Calculated properties

formula & symmetry & functional & remark & result \\
\hline
Ti3V2N4 & C2/m & DFT-HSE06 & doubtful: it includes the strain energy of another functional's geometry & formation energy per atom -1.56 eV per atom \\
MgAgCu2 & I-4m2 & EAM (force field) & - & volume per atom 16.0 Å3/atom \\